## Sr2MgTe3 (P-3m1)
LDA results
reciprocal of the direction-averaged inverse hole effective mass: 0.294 m_0

## Pt$_2$Au (Fd-3m, #227)
PET-OMat-S (machine-learned potential) results
mean atomic volume: 17 A^3/atom

## L12 NiAu$_3$ (Pm-3m, #221)
r²SCAN results
D$_{calc}$: 17.08 g/cm3
⟨d$_{NN}$⟩: 2.816 Å
a-axis lattice constant: 3.982 Å
closest interatomic contact involving gold: 2.816 Å

## In$_2$Ga$_4$P$_3$Sb$_3$ (P3m1, #156)
HSE06 results
theoretical energy gap: 0.3 eV